Computed values

Compound; Theory; Result
film of Te(10-10) on Si(100); r2SCAN+rVV10 with HSE06 band edges; "VBM of Te relative to Si 0.416 eV; CBM of Te relative to Si -0.288 eV"
Rb2Se(111) grown on WSe2(0001); r2SCAN+rVV10; "work per unit area to separate the interface into two free surfaces 0.246 J/m2; closest atomic contact across the interface 3.61 Å; interface dipole (ID) -1.00 eV"